DFT results

Sc2Zn2O5 (P-3m1)
functional: TASK
remark: doubtful
directionally averaged hole effective mass (harmonic mean): 1.388 m₀

Ni10SeS7 (P1)
functional: DFT-PBEsol
mean atomic volume: 13.3 A^3/atom

Hf6P3Se4S2 (C2/m)
functional: PET-OMat-S (machine-learned potential)
remark: doubtful: it includes the strain energy of another functional's geometry
formation enthalpy: -1.37 eV per atom

NiPt2Si3 (R3m), (11-20) plane strained biaxially by -1%
functional: DFT (LDA)
density of states N(E) averaged over approximately E_F ± 0.2 eV: 0.396 states/eV per atom

Ag4La3Pd4 (Immm)
functional: DFT-PBEsol
mean atomic volume: 21.2 A^3/atom

SSeW (Cm)
functional: r²SCAN+D3(BJ)
formation enthalpy: -0.79 eV per atom

Cd5Hg3S8 (P3m1), (11-20) in-plane biaxial strain of +1.6%, no out-of-plane cell relaxation
functional: hybrid DFT (HSE06)
computed direct gap E_g,dir: 1.141 eV

Ba2HfSe4 (P21/m), +2.25% shear strain between [100] and [010]
functional: r²SCANh
computed direct gap E_g,dir: 3.100 eV

vacancy-ordered double perovskite Rb2PtCl6 (Fm-3m)
functional: r²SCAN+D3(BJ)-ATM
directionally averaged hole effective mass (harmonic mean): 2.678 m₀

O7Sn2Ta2 (C2/m)
functional: DFT (r2SCAN)
computed direct gap E_g,dir: 2.234 eV

InLaN8Sc6 (C2/m)
functional: hybrid DFT (HSE06)
computed energy band gap: 0.65 eV

Ag9NTe3 (Pm-3m)
functional: DFT-PBEsol
computed energy band gap: 0.00 eV